Computed values

crystal & symmetry & system & method & result \\
\hline
AlBO$_{3}$ & P$\bar{3}$m1, no. 164 & - & HSE06 & calculated least direct gap 7.34 eV \\
Au$_{2}$RaS$_{2}$ & I4$_{1}$/amd, no. 141 & (102) face & r2SCAN & surface energy 0.51 J/m2 \\
ZrMgLu$_{3}$N$_{5}$ & Cm, no. 8 & - & r2SCAN & formation energy -1.86 eV/atom \\
CrNiO$_{3}$ & R$\bar{3}$, no. 148 & - & r2SCAN & formation energy -1.78 eV/atom \\
pyrochlore TaTlO$_{3}$ & - & - & r2SCAN & formation energy -2.48 eV/atom \\
Ca6Mg3Al & P21/m & (113) surface & r2SCAN & work function 3.20 eV \\
W$_{2}$Cr$_{2}$ScO$_{3}$F$_{9}$ & R32, no. 155 & - & r²SCAN+U & calculated least direct gap 3.11 eV \\
SnFeSe$_{3}$ & P$\bar{1}$, no. 2 & - & r²SCAN+rVV10 & density 5.33 g/cm³; energy above competing phases 34 meV/atom; cohesive energy 3.69 eV/atom; states at Fermi level 0.14 per eV per atom \\
MnFeAl3Si & P42/mnm & no spin & r2SCAN & bulk modulus 175 GPa \\
RuGa$_{2}$OS$_{2}$ & I4/mmm, no. 139 & - & r²SCAN+rVV10 & formation energy -0.75 eV/atom \\
GaNa$_{3}$As$_{2}$ & Ibam, no. 72 & light: sun, lifetime: 1, gap: G0W0, bands: semilocal & G₀W₀@r²SCAN, with r²SCAN's spin-orbit correction & calculated band gap in the cell 1.64 eV \\
Fe$_{9}$(OH)$_{27}$·5H$_{2}$O & P1, no. 1 & - & r²SCAN+U+rVV10 & gain of a non-collinear order over the lowest collinear one 8.7 meV per magnetic atom; gain of a non-collinear order with the crystal held 8.1 meV per magnetic atom; gain of a non-coplanar order over the lowest flat or collinear one 0.0 meV per magnetic atom; gain of the lowest order found, collinear or not, over the try's own 8.7 meV per magnetic atom; angle between the nearest spins that lie on no one line 121 °; net moment per magnetic atom with spins free to turn 0.00 μB \\
MoY$_{2}$N$_{4}$ & Pnma, no. 62 & - & r2SCAN & volume 15.3 Å³/atom \\
LiSc2O3 & C2/m & - & r2SCAN & formation energy -3.18 eV/atom \\
V$_{2}$HfCr$_{3}$Te$_{6}$ & P$\bar{3}$1m, no. 162 & - & r²SCAN+rVV10 & volume 23.6 Å³/atom \\
Al$_{3}$AgAs$_{2}$Se$_{2}$ & P$\bar{4}$m2, no. 115 & light: 520, lifetime: 1, gap: HSE06, bands: semilocal & HSE06, with r²SCAN's spin-orbit correction & calculated band gap in the cell 2.02 eV \\
Ge$_{3}$Sb$_{4}$ & Pm, no. 6 & - & r²SCAN+rVV10 & formation energy 0.04 eV/atom \\
TiVO$_{7}$N & Pbca, no. 61 & - & r²SCAN+rVV10 & volume 13.1 Å³/atom \\
TiZr$_{2}$B$_{2}$ & P4/mbm, no. 127 & - & r2SCAN & formation energy -0.60 eV/atom \\
Co$_{4}$FeV$_{3}$ & Im$\bar{3}$m, no. 229 & (100) face & r²SCAN+rVV10 & surface energy 3.09 J/m2 \\
Mn$_{2}$B & P6$_{2}$22, no. 180 & - & r2SCAN & bulk modulus 218 GPa \\
In$_{3}$Rh$_{4}$Ni$_{9}$ & P$\bar{4}$3m, no. 215 & - & r2SCAN & formation energy -0.02 eV/atom \\
MoCo$_{3}$N$_{4}$ & I$\bar{4}$2m, no. 121 & - & r2SCAN & magnetic moment 0.00 μB/atom \\
TiHfN$_{2}$ & R$\bar{3}$m, no. 166 & - & r2SCAN & bulk modulus 274 GPa \\